a (001)-oriented TiKPSe₅ surface in #12 (slab thickness = 13.1 Å) was studied in HISS, where its calculated lowest direct bandgap equals 2.343 eV.

Within HISS, a (001)-oriented film of Sr₂SbBr (thickness ≈ 10 Å, indexed as {100} in the underlying cubic cell, Bi substituted for the outermost Sb) is found to have a calculated lowest direct bandgap of 1.728 eV.

Within HSE06, the (11-20) surface of Hg3ZnTe4 in R3m (4.5 Å film) is found to have a calculated lowest direct bandgap of 2.180 eV.

a (001)-oriented Li₂O surface in #136 (slab thickness = 18.4 Å) was studied in mTASK (remark: doubtful: the result may have an error that comes from the set-up or the analysis), where its calculated lowest direct bandgap equals 4.825 eV.

A sheet of B2S2O9 in C2 (2 layers) was studied in r2SCAN+D3(BJ), where its calculated lowest direct bandgap equals 8.008 eV.

Within HSEsol, a (100)-oriented AlAgMg₂Se₄ surface in #121 (slab thickness = 5.9 Å) is found to have a calculated lowest direct bandgap of 2.267 eV.

Within PBEsol, a (11-20)-oriented film of NiBaF₆ (≈11-Å-thick layer) is found to have a calculated lowest direct bandgap of 1.154 eV.

wurtsalt ZrZnN₂ was studied in r2SCAN+rVV10, where its calculated lowest direct bandgap equals 3.084 eV.